First-principles data

Formula  Space group  System  Theory  Remark  Result  lab value
CdIn4As4S  R3m  -  PBEsol  -  computed energy band gap 0.00 eV  -
tetragonal CuGaCl4  I-4  (001) biaxial strain, ε = +2%  PBEsol  without LO-TO splitting  highest Γ-point phonon frequency 353 cm-1  -
chalcopyrite zinc germanium diphosphide  -  -  HSE06  -  computed direct gap Eg,dir 2.060 eV  smallest direct gap 2.34 eV (300 K, reflectance spectra)
V3Zn6Al2Ga  C2/m  at 8 GPa  r²SCAN  without LO-TO splitting  highest Γ-point phonon frequency 388 cm-1  -
rhombohedral TiMoCN  R-3m  -  r²SCAN  -  formation energy per atom -0.79 eV per atom  -
trigonal CdHg3Zn4Se8  P3m1  -  PET-OMat-S+D3(BJ) (machine-learned potential)  without LO-TO splitting  highest Γ-point phonon frequency 226 cm-1  -
cubic ZrAgCuSn  F-43m  fixed ZrRhCuSn cell  r²SCAN  -  avg. NN distance rNN 2.791 angstrom; mean distance between the silver site and the 8 closest atoms 2.791 angstrom  -
trigonal K2LiIrBr6  P-3m1  -  HSE06  -  me* 0.88 m0  -